Simulation summary

[transition-state theory on optB88-vdW//r2SCAN+rVV10 (no better than guessing on published processes)] bare Mo(110) versus amorphous Si₃N₄ with 4.3 NH₂ and 4.3 NH per nm², initial uptake of MoO2Cl2 after the inhibitor acetylacetone (enol) (100 Pa; a full layer wherever it stays), precursor at 10 Pa (remark: r2SCAN+rVV10 missed its lab check on sticking probabilities; first steps on ideal surfaces, not a film's selectivity; one patch of a glass that a learned potential made; the limits are for a further step that takes 1 s or no time; the slab has a lower form; this approach missed its lab check on selectivity; uptake on Mo(110) is rough): lower limit of the common logarithm of the Mo(110)-to-Si₃N₄ uptake-rate ratio at 250 °C = 22.7, lower limit of the common logarithm of the Mo(110)-to-Si₃N₄ uptake-rate ratio at 400 °C = 16.5, lower limit of the common logarithm of the Mo(110)-to-Si₃N₄ uptake-rate ratio at 550 °C = 11.0, upper bound for the uptake rate on Mo(110) relative to that on Si₃N₄, as log10, at 250 °C = 27.3, upper bound for the uptake rate on Mo(110) relative to that on Si₃N₄, as log10, at 400 °C = 20.1, upper bound for the uptake rate on Mo(110) relative to that on Si₃N₄, as log10, at 550 °C = 17.1